Sc3InN4 (Cmmm, #65), O(N) defect (site 3 of 4), 1 in every 16 substituted / N12 / calculated maximum bandgap in the neighbourhood of the Fermi energy 0.663 eV / calculated energy gap between occupied and unoccupied states 0.000 eV